monoclinic FeAsS (P2<sub>1</sub>/c), F<sub>S</sub> / r2SCAN with HSE06 band edges / trap level E<sub>t</sub> − E<sub>v</sub> (+/0): 0.47 eV / donor ionization energy (+/0): 0.81 eV / acceptor ionization energy (0/-): 1.27 eV / trap depth E<sub>c</sub> − E<sub>t</sub> (0/-): 0.01 eV
tetragonal Ga<sub>2</sub>SiSe (I-42d), Pm<sub>Ga</sub> / r2SCAN with HSE06 band edges (remark: 4f levels left out) / trap level E<sub>t</sub> − E<sub>v</sub> (2+/0): 0.35 eV / trap depth E<sub>c</sub> − E<sub>t</sub> (2+/0): 1.40 eV
LuNbO4 (P2/c), Zr on Lu's site / r2SCAN with HSE06 band edges (remark: further charges may be stable) / trap level E<sub>t</sub> − E<sub>v</sub> (+/0): 4.07 eV / donor ionization energy (+/0): 0.90 eV
monoclinic Ca<sub>5</sub>(BO<sub>3</sub>)<sub>3</sub>F (Cm), v<sub>B</sub>, 2a site at (0.35, 0, 0.68) / r2SCAN with HSE06 band edges / trap level E<sub>t</sub> − E<sub>v</sub> (2+/+): 0.61 eV / trap depth E<sub>c</sub> − E<sub>t</sub> (2+/+): 5.43 eV / trap level E<sub>t</sub> − E<sub>v</sub> (+/-): 2.03 eV / trap depth E<sub>c</sub> − E<sub>t</sub> (+/-): 4.01 eV / trap level E<sub>t</sub> − E<sub>v</sub> (-/2-): 3.82 eV / trap depth E<sub>c</sub> − E<sub>t</sub> (-/2-): 2.22 eV